First-principles data

r2SCAN with HSE06 band edges run on La2NBr2F [Ibam], F-site vacancy finished: ZPL (h⁺ capture at q = 0) = 2.31 eV, reorganization energy for hole capture by the q = 0 defect = 0.69 eV, average phonon energy for hole capture in charge state 0 = 35 meV, lower limit on the Huang–Rhys factor for hole capture by a center of charge 0 = 19.5, classical hole capture barrier from the configuration coordinate diagram (initial charge 0) = 0.95 eV, emission peak energy for radiative hole capture in charge state 0 = 1.62 eV
HSE06 hybrid DFT run on CuMgAs [P4/nmm], Li-for-Mg substitution finished: (−1/0) thermodynamic transition level above the valence band edge = 0.00 eV, (−1/0) thermodynamic transition level below the conduction band edge = 0.23 eV